Computed values

missing oxygen atom in amorphous In-Sn oxide with an In-to-Sn atomic ratio of 9:1, 6-site average, 4 In around the O site, Fermi level at the CBM, chemical potential from ½O$_{2}$; HSE06 (remark: a learned potential made the glass; not checked against measurements; some of its traps are shallow in r2SCAN, and may ionise in a larger cell; at some sites another trap is over 1 eV lower); energy of formation for charge state 0 3.34 eV
TiN [Fm$\bar{3}$m], cleavage fracture along a (100) sheet of C_i defects, areal density of C 2.79 per nm² (1 every 4 planar primitive cells), neutral cell, future cleavage plane between layers 2.12 Å apart with Ti and N outermost on each face, C sheet in the bulk before fracture; r2SCAN; net Bader charge of carbon -0.40 e; shortest carbon-nitrogen distance 1.266 Å; length increase ΔL perpendicular to the sheet 0.38 Å